At the G0W0@ωB97X-D3(BJ)//ωB97X-D3(BJ) level, gaseous CFCl (name: chlorofluoromethylene) shows an ionisation energy of occupied level 1, counted from the highest, degenerate levels grouped of 11.0 eV, an ionisation energy of occupied level 2, counted from the highest, degenerate levels grouped of 13.2 eV, an ionisation energy of occupied level 3, counted from the highest, degenerate levels grouped of 13.4 eV, an ionisation energy of occupied level 4, counted from the highest, degenerate levels grouped of 17.3 eV, an ionisation energy of occupied level 5, counted from the highest, degenerate levels grouped of 18.3 eV and an ionisation energy of occupied level 6, counted from the highest, degenerate levels grouped of 18.7 eV.
At the G0W0@ωB97X-D3(BJ)//ωB97X-D3(BJ) level, gaseous AlH2(OMe) (name: dihydrido(methoxo)aluminium) shows an ionisation energy of occupied level 1, counted from the highest, degenerate levels grouped of 11.0 eV.
According to G0W0@ωB97X-D3(BJ)//ωB97X-D3(BJ), gaseous GaF3(NHMe2) (name: (dimethylamine)trifluorogallium) has an ionisation energy of occupied level 1, counted from the highest, degenerate levels grouped of 12.4 eV.
According to G0W0@ωB97X-D3(BJ)//ωB97X-D3(BJ), gaseous Ru(PhEt)(C4H6) (name: (butadiene)(ethylbenzene)ruthenium) (remark: not checked against measurements) has an ionisation energy of occupied level 1, counted from the highest, degenerate levels grouped of 6.8 eV, an ionisation energy of occupied level 2, counted from the highest, degenerate levels grouped of 7.2 eV, an ionisation energy of occupied level 3, counted from the highest, degenerate levels grouped of 7.7 eV, an ionisation energy of occupied level 4, counted from the highest, degenerate levels grouped of 8.0 eV, an ionisation energy of occupied level 5, counted from the highest, degenerate levels grouped of 8.7 eV and an ionisation energy of occupied level 6, counted from the highest, degenerate levels grouped of 10.3 eV.